First-principles data

1. α-cristobalite SiO2(101) with 4.9 single silanols per nm², reaction O-Ni(C5H5)* + HCOOH → O-Ni(O2CH)* + CpH (co-reactant's ligand exchange; following O-H* + NiCp2 → O-Ni(C5H5)* + CpH; the grafted Ni is bonded to one O of the surface), 1.63 nm² cell: rev-vdW-DF2//r²SCAN+rVV10 (remark: r2SCAN+rVV10 missed its lab check on barriers; a barrierless path may exist; a higher saddle may lie on the way; a spin crossing wasn't calculated) E_a from the adsorbed state 0.61 eV, TS energy vs. separated reactants -0.10 eV, energy barrier of the reverse surface reaction, from adsorbed products 0.74 eV